formula	space group	functional	remark	calculated largest energy gap near the Fermi level [eV]	calculated gap between the highest occupied and lowest unoccupied levels [eV]
BaRuO4F	C2/m	HSE06 hybrid DFT	doubtful: the run may have ended in a false, metastable or unconverged electronic or spin state	2.541	0.099